V2Te2O9 in Fdd2; r²SCAN; density ρ 4.82 g/cm^3; signed distance to the hull of all other phases (positive above) -8 meV/atom; atomization energy per atom 4.85 eV atom⁻¹
(10-10) Zr₅NiSn₃ surface in P6₃/mcm, spin polarisation off; r²SCAN; surface energy σ 1.4 J/m2